At the r²SCAN level, trigonal Mg2Pd3Cu(10-10) surface (space group P-3m1) (a half-occupied layer of PdCu termination above MgPd) shows a specific surface energy of 1.5 J/m2.

According to r²SCAN, triclinic InAsO4·H2O(1-10) surface (space group P-1) (H (out of H2O) termination above OH (out of H2O) and O, from the bulk band edges) has a CBM depth below vacuum of 4.7 eV.

According to r²SCAN, Ca and Mg on each other's sites in Ca2MgPd2 (space group Immm) (charge: 0) has a formation energy of a close antisite pair of 0.94 eV.

At the r2SCAN with HSE06 band edges level, Mg on the Si site in bridgmanite (magnesium metasilicate) (space group Pnma) (growth conditions most conducive to defect formation) (remark: further charges may be stable) shows a formation energy (EF = Eg/2) of -1.46 eV.